formula; symmetry; theory; double refraction; refractive index
SrO₃; Aea2; r²SCANh, of the electrons alone, at long wavelengths; 0.071; 1.654
Al5O6(BO3); Cmc21; r²SCAN, of the electrons alone, at long wavelengths; 0.024; 1.606